Within ωB97M-V/SMD//B3LYP-D4, the aqueous cleavage of the Si-O bond of Si(CH3)(OH)2-OSiH3 (a cluster model of a low-k organosilicate) by H2O2 (keeping its O-O bond) (associative attack at 1 molar etchant, with 3 more water molecules included explicitly) (remark: this method missed its lab check) is found to have a Gibbs energy of the reactant complex relative to the separated reactants (25 °C) of 20.6 kJ/mol, a Gibbs energy of the first intermediate relative to the separated reactants (adduct, 25 °C) of 101.7 kJ/mol, a Gibbs energy of the second intermediate relative to the separated reactants (adduct, 25 °C) of 82.7 kJ/mol, a Gibbs energy of the third transition state relative to the separated reactants (Si-O breaks, 25 °C) of 83.1 kJ/mol and a Gibbs energy of the product complex relative to the separated reactants (25 °C) of 41.5 kJ/mol.